Al5P2As3 [I-4m2], at 4 GPa
functional: mBJ
onset energy of strong light absorption (abs. coeff. 10/μm): 3.952 eV
reflectance (589 nm): 24.01 %
n(589 nm): 2.922
589 nm extinction coefficient: 0.000
n(193 nm): 1.731
193 nm extinction coefficient: 3.002

orthorhombic Ca2SnO4 [Fddd]
functional: HSE
onset energy of strong light absorption (abs. coeff. 10/μm): 4.897 eV
reflectance (589 nm): 8.597 %
n(589 nm): 1.830
589 nm extinction coefficient: 0.000
n(193 nm): 2.067
193 nm extinction coefficient: 0.560

monoclinic Cs2TiF2I4 [C2/m]
functional: HSE
onset energy of strong light absorption (abs. coeff. 10/μm): 2.345 eV
reflectance (589 nm): 14.53 %
n(589 nm): 2.232
589 nm extinction coefficient: 0.027
n(193 nm): 1.921
193 nm extinction coefficient: 0.475

hexagonal BaF2 [P63/mmc], pressure: 8 GPa
functional: HSE
onset energy of strong light absorption (abs. coeff. 10/μm): 9.220 eV
reflectance (589 nm): 5.617 %
n(589 nm): 1.621
589 nm extinction coefficient: 0.000
n(193 nm): 1.729
193 nm extinction coefficient: 0.000
measured: BaF2 (phase not stated) at ambient pressure: refractive index 1.4741 (cubic)

tetragonal Mg2Ge5ZnO8 [P4mm], pressure: 1.5 GPa
functional: r2SCAN+rVV10
onset energy of strong light absorption (abs. coeff. 10/μm): 2.971 eV
reflectance (589 nm): 21.60 %
n(589 nm): 2.728
589 nm extinction coefficient: 0.143
n(193 nm): 1.686
193 nm extinction coefficient: 1.279

monoclinic Na2ScBiSe2S2 [P2/m], +1% (001) biaxial strain
functional: LC-ωPBE
onset energy of strong light absorption (abs. coeff. 10/μm): 7.686 eV
reflectance (589 nm): 12.57 %
n(589 nm): 2.099
589 nm extinction coefficient: 0.000
n(193 nm): 2.581
193 nm extinction coefficient: 0.000

trigonal H8TiN2F6 [P-3m1]
functional: rev-vdW-DF2
onset energy of strong light absorption (abs. coeff. 10/μm): 4.951 eV
reflectance (589 nm): 6.219 %
n(589 nm): 1.665
589 nm extinction coefficient: 0.000
n(193 nm): 1.270
193 nm extinction coefficient: 0.392

monoclinic Sr4Al2Ge2AsP [Pm]
functional: LAK
onset energy of strong light absorption (abs. coeff. 10/μm): 1.105 eV
reflectance (589 nm): 33.70 %
n(589 nm): 3.408
n(193 nm): 1.326
193 nm extinction coefficient: 1.751

orthorhombic AuS2Cl [C2221], uniaxial [100] strain of +1%, laterally clamped
functional: rev-vdW-DF2
onset energy of strong light absorption (abs. coeff. 10/μm): 1.301 eV
reflectance (589 nm): 49.01 %
n(589 nm): 2.631
589 nm extinction coefficient: 2.730
n(193 nm): 1.939
193 nm extinction coefficient: 1.405

O3-NaScO2
functional: r²SCAN
onset energy of strong light absorption (abs. coeff. 10/μm): 5.241 eV
reflectance (589 nm): 10.44 %
n(589 nm): 1.955
589 nm extinction coefficient: 0.000
n(193 nm): 2.091
193 nm extinction coefficient: 0.608

orthorhombic ZnSiP2 [Pna21], uniaxial [100] strain of +1.5%, laterally clamped
functional: r²SCAN
onset energy of strong light absorption (abs. coeff. 10/μm): 2.924 eV
reflectance (589 nm): 30.95 %
n(589 nm): 3.507
589 nm extinction coefficient: 0.002
n(193 nm): 1.707
193 nm extinction coefficient: 2.711
measured: unstrained ZnSiP2 (I-42d): refractive index 3.06 (at 900 nm, in the basal plane, 300 K)

PbHfSe3 [Amm2]
functional: TASK
onset energy of strong light absorption (abs. coeff. 10/μm): 2.436 eV
reflectance (589 nm): 30.44 %
n(589 nm): 3.461
589 nm extinction coefficient: 0.046
n(193 nm): 1.519
193 nm extinction coefficient: 1.836

orthorhombic AgSnTlS3 [Cmcm], +0.8% (001) biaxial strain
functional: HSE
onset energy of strong light absorption (abs. coeff. 10/μm): 2.118 eV
reflectance (589 nm): 34.12 %
n(589 nm): 3.750
n(193 nm): 1.526
193 nm extinction coefficient: 1.905

rhombohedral Na2LiCu3C6 [R32], keeping the Na2LiAu3C6 lattice
functional: HSE
onset energy of strong light absorption (abs. coeff. 10/μm): 3.619 eV
reflectance (589 nm): 8.603 %
n(589 nm): 1.830
589 nm extinction coefficient: 0.000
n(193 nm): 1.534
193 nm extinction coefficient: 0.796

monoclinic YWAs3 [P21/m], -1% (001) biaxial strain
functional: MVS
onset energy of strong light absorption (abs. coeff. 10/μm): 0.691 eV
reflectance (589 nm): 38.97 %
n(589 nm): 2.693
589 nm extinction coefficient: 2.003
n(193 nm): 1.637
193 nm extinction coefficient: 1.613

cubic Cs2AgSbF6 [Fm-3m]
functional: LAK
onset energy of strong light absorption (abs. coeff. 10/μm): 3.503 eV
reflectance (589 nm): 8.243 %
n(589 nm): 1.806
589 nm extinction coefficient: 0.000
n(193 nm): 1.516
193 nm extinction coefficient: 0.145